Simulation summary

VTiHf2Si4 (Pmm2) / DFT (PBEsol) / density of states within about 0.2 eV of the Fermi level 0.623 states/eV per atom